Crystal & Symmetry & Case & Method & Result \\
\hline
La2MoO6 & #142 & - & r²SCAN & ε∞ (r2SCAN) 4.21 \\
Ba3Al3N5 & #2 & - & derived from HSE06, and from the study of doping limits (r2SCAN, against HSE06's band edges) & doping-limit window width 1.84 eV \\
Ta4MoC4 & I4/m & (001) surface & RPBE & RPBE adsorption energy of O -0.87 eV \\
SrAs2S4 & P1 & - & r2SCAN+rVV10 & bulk modulus 25 GPa \\
Fe2Co3Si & #65 & - & r²SCAN & elongation ratio of the Wulff shape 1.02; flatness of the Wulff construction 1.04; ⟨γ⟩_Wulff 2.40 J/m²; formation energy of a 5 nm nanoparticle -0.091 eV/atom; degree of sphericity of the equilibrium crystal habit 0.93 \\
In15WSe16S8 & #8 & - & r2SCAN+rVV10 & formation energy from the elements -0.5 eV/atom \\
CaMgF4 & C2/c & - & r²SCAN & position of the hole polaron level relative to the valence band edge 4.83 eV; self-trapping energy for holes 1.867 eV \\
Ta2Nb3C4 & #12 & Al interstitial (Al_i) & r²SCAN & binding energy of a single interstitial Al atom -4.52 eV; single-Al insertion potential -1.51 V; lattice volume expansion due to a single aluminum interstitial 17.9 Å³; change in total magnetic moment of the cell on adding one Al atom 0.00 Bohr magnetons \\
W2Ga & P-3m1 & - & r²SCAN & net magnetic moment μ 0.0 Bohr magnetons per atom \\
Ga4SnSb2Se & #121 & - & HSE & computed bandgap 0.7 eV \\
Y4C7 & P21/c & interstitial B & r²SCAN & binding energy of a single interstitial B atom -0.35 eV; lattice volume expansion due to a single boron interstitial 3.5 Å³; change in total magnetic moment of the cell on adding one B atom 0.00 Bohr magnetons \\
L11 PdAg & R-3m & - & r2SCAN+rVV10 & density ρ 11.35 g/cc; E_compound − E_competing phases -9 meV/atom; atomisation energy per atom 3.88 eV/atom; N(EF) 0.48 per eV per atom \\